{"formula": "Li4Ag2In", "sg": "C2/m", "xc": "PBEsol", "magnetic moment per atom [μB per atom]": 0.00}
{"formula": "orthorhombic Fe2Co", "sg": "No. 65", "xc": "r2SCAN", "magnetic moment per atom [μB per atom]": 2.41}
{"formula": "monoclinic Sr2Pt2In", "sg": "No. 15", "xc": "r2SCAN", "magnetic moment per atom [μB per atom]": 0.00}
{"formula": "tetragonal K2MnPdF6", "sg": "No. 83", "xc": "r2SCAN+U", "magnetic moment per atom [μB per atom]": 0.00}